Task: estimate the PET-OMat-S (machine-learned potential) result for ordered CdSe<sub>0.5</sub>S<sub>0.5</sub> [Pmn2<sub>1</sub>, No. 31].
Answer: V/N 28 Å³ per atom

Task: estimate the PBE+D3(BJ) result for a freestanding sheet of ZrHf<sub>3</sub>S<sub>5</sub>Se<sub>3</sub> [Pm, No. 6] (2-layer stack).
Answer: electron effective mass m* 0.35 m₀